Within DFT (r2SCAN), Cu in an interstitial position (Cu_i) in α-NbO2 (space group I41/a) (remark: this charge state isn't settled) is found to have a distance from the Cu atom to its nearest neighbour, O (charge +3) of 1.97 Å, a distance from the Cu atom to its nearest neighbour, O (charge +1) of 1.95 Å and a distance from the Cu atom to its nearest neighbour, O (charge -1) of 1.96 Å.